First-principles data

With PET-OMAD-S (machine-learned potential), we obtain for Hg$_3$Be$_2$Te$_5$ in R$\bar{3}$m, no. 166 a lowest Γ-point phonon frequency excluding acoustic modes (imaginary reported as negative) of -41.13 cm-1.

With SevenNet-0 (machine-learned potential), we obtain for TaVSi in P4/nmm, no. 129 a lowest Γ-point phonon frequency excluding acoustic modes (imaginary reported as negative) of 83.78 cm-1.

Calculations on mercury tetraborate in Cmcm, no. 63 with PBEsol yield a lowest Γ-point phonon frequency excluding acoustic modes (imaginary reported as negative) of 79.23 cm-1, a mean high-frequency relative permittivity of 3.729 and an isotropically averaged refractive index n(λ → ∞) of 1.931.

Calculations on hexagonal close-packed tin with PBEsol yield a lowest Γ-point phonon frequency excluding acoustic modes (imaginary reported as negative) of 36.32 cm-1.